[r2SCAN+D3(BJ)-ATM] SnTi₂Sr₃O₉ (space group P3̄m1): atomic volume = 12 Å^3/atom